Computed values

We ran r2SCAN with HSE06 band edges on Ca_i in calcium metavanadate (C2/m, no. 12) (remark: further charges may be stable) and found that its (2+/+) defect level above the top of the valence band is 3.19 eV and its (2+/+) defect level below the bottom of the conduction band is 1.32 eV.
We ran r2SCAN on half-Heusler TiPtGe(100) surface (terminated by half a plane of Pt, with TiGe beneath) and found that its displacement of surface platinum atoms away from the middle of the slab is -0.36 Å.
We ran r2SCAN on the (10-1) surface of Ta2Se3 (P21/m) (ending in Se over Se and Se) and found that its half the trace of the surface stress tensor (tensile positive) is 0.8 N/m.
When YAuGe(10-10) surface (P6_3mc, no. 186) (AuGe-terminated, with 2 Y beneath) is calculated with r2SCAN, the half the trace of the surface stress tensor (tensile positive) is 1.6 N/m.
When ScAl7N8 (Cm) is calculated with r2SCAN with HSE06 band edges (remark: only lower bounds), the p-type pinning energy E_pin(p) − E_VBM is 0.69 eV and the n-type Fermi-level limit below the conduction band edge is -0.08 eV.
When C49 titanium disilicide(001) surface (TiSi2-terminated, with TiSi2 beneath) is calculated with r2SCAN, the displacement of surface titanium atoms away from the middle of the slab is -0.10 Å.
When SrCa2V2O8(0001) surface (R-3, no. 148) (Ca-terminated, with 3 O beneath, from the bulk band edges) is calculated with HSE06, the conduction band minimum below the vacuum level is 0.7 eV.
When N_O in stibioclaudetite (SbAsO3) (P2_1/c, no. 14) (Wyckoff 4e, x = 0.35, y = 0.64, z = 0.45) is calculated with r2SCAN+rVV10 with HSE06 band edges (remark: further charges may be stable), the zero-phonon energy for electron capture at a centre of charge 0 is 3.20 eV, the E_rel (e⁻ capture at q = 0) is 0.74 eV, the average vibrational quantum for electron capture by a centre of charge 0 is 50 meV, the HR factor S, lower limit (e⁻ capture, charge state 0) is 14.7, the classical NMP barrier (e⁻ capture, initial charge state 0) is 2.05 eV and the PL band maximum ħω_max for radiative capture of a CBM electron in charge state 0 is 2.46 eV.
We ran r2SCAN on dilute B_Ge in orthorhombic nickel germanide (remark: with a chemical potential of -0.23 eV for the replaced atom) and found that its heat of solution with respect to the pure elemental solute is 0.95 eV.
We ran r2SCAN+rVV10 on Rb2AgNbS4(010) surface (Fddd, no. 70) (terminated by 2 S, with Rb2AgNb beneath) and found that its offset of occupied surface levels above the VB edge is 0.55 eV, its surface LUMO depth below the bulk conduction band minimum is 0.11 eV and its half the trace of the surface stress tensor (tensile positive) is -0.2 N/m.
We ran r2SCAN+rVV10 on LiGa(NH2)4 (P21/c) and found that its exfoliation energy per unit area is 16.8 meV Å⁻², its exfoliation energy is 23 meV per atom, its ionisation energy I of the free-standing layer is 4.91 eV, its χ (monolayer) is 1.12 eV and its layer thickness between outermost atomic planes is 5.71 Å.
We ran HSE06 on Cl on C's site next to Ti on Si's site in 4H-SiC (P63mc) and found that its (0/-) defect level above the top of the valence band is 2.97 eV and its (0/-) defect level below the bottom of the conduction band is 0.17 eV.
We ran HSE06 on Zn_Si–Ge_Si in silicon and found that its pairing energy (Ge_Si^{×} + Zn_Si^{•} ⇌ (Ge_Si-Zn_Si)^{•}, positive means attraction) is 0.11 eV, its pairing energy (Ge_Si^{×} + Zn_Si^{×} ⇌ (Ge_Si-Zn_Si)^{×}, positive means attraction) is 0.10 eV, its pairing energy (Ge_Si^{×} + Zn_Si′ ⇌ (Ge_Si-Zn_Si)′, positive means attraction) is 0.10 eV and its pairing energy (Ge_Si^{×} + Zn_Si′′ ⇌ (Ge_Si-Zn_Si)′′, positive means attraction) is 0.06 eV.
We ran r2SCAN+rVV10 on ordered Mg0.5Zn0.5Se (P-4m2, no. 115) and found that its atomic volume is 24 Å3/atom.
When Cl on S's site next to Na on Zn's site in zinc-blende ZnS (F-43m) is calculated with r2SCAN, the pairing energy (Cl_S^{•} + Na_Zn′ ⇌ (Cl_S-Na_Zn)^{×}, positive means attraction) is 0.90 eV.
We ran r2SCAN with HSE06 band edges on F_O in perovskite lanthanum lutetium oxide (Wyckoff position 4c at (0.45, 0.25, 0.62)) (remark: further charges may be stable) and found that its (+/-) defect level above the top of the valence band is 5.30 eV and its (+/-) defect level below the bottom of the conduction band is 1.06 eV.